DFT results

Compound & Case & Method & Lowest Hirshfeld spin population on one carbonyl ligand & Highest Hirshfeld spin population on one carbonyl ligand \\
\hline
gaseous Mo(C2Me2)(CO)5⁺ & doublet, cation of: (2-butyne)pentacarbonylmolybdenum & ωB97X-D3(BJ) & 0.00 & 0.12 \\
gaseous Ru(vtms)(CO)4⁻ & doublet, anion of: tetracarbonyl(vinyltrimethylsilane)ruthenium & ωB97X-D3(BJ) & 0.03 & 0.60 \\